galena (lead monosulfide) in Fm-3m, arsenic at an interstitial site (As<sub>i</sub>) by r²SCAN+rVV10 (remark: the guest may have taken a host atom's site) -> distance from the As atom to its nearest neighbour, S (charge +3) 2.23 Å